Computed values

- a free-standing (100) film of 7 cation layers cut from rock salt (Fm-3m) MgO, 3×3 cell, bare, doped with 1 Ba for Mg per 79 Å² cell, dopants in the outermost cation layer: PBEsol on r2SCAN+rVV10 geometries (remark: not checked against measurements) solution energy (taking up rock-salt BaO and giving off rock-salt MgO) -0.051 eV per Ba, ΔE_vac(doped) − ΔE_vac(undoped) with ΔE_vac taken as dopant-side face minus far face -1.30 eV
- a free-standing (-111) film of 6 cation layers cut from monoclinic (P21/c) Hf0.5Zr0.5O2, Hf and Zr in alternate planes, bare, doped with 1 Ba for Hf and 1 O vacancy per 44 Å² cell, dopants in the outermost cation layer: one-shot HSE06 on r2SCAN+rVV10 orbitals and geometries (remark: not checked against measurements) dopant solution energy per Ba atom, rock-salt BaO consumed and monoclinic HfO2 released -1.141 eV per Ba